Simulation summary

Crystal  Theory  Remark  log10 rate constant (upper bound, cm3 molecule-1 s-1, 100 °C, high-P limit)  log10 rate constant (upper bound, cm3 molecule-1 s-1, 200 °C, high-P limit)  log10 rate constant (upper bound, cm3 molecule-1 s-1, 300 °C, high-P limit)  log10 rate constant (upper bound, cm3 molecule-1 s-1, 400 °C, high-P limit)
the gas-phase abstraction Si(CH3)3(N(CH3)2) + Br → Si(CH3)3(N(CH2)(CH3)) + HBr  collision-limit rate theory on PW6B95-D3(BJ)//ωB97X-D3(BJ)  no saddle was found, and the real rate may be far lower  -9.6  -9.5  -9.4  -9.4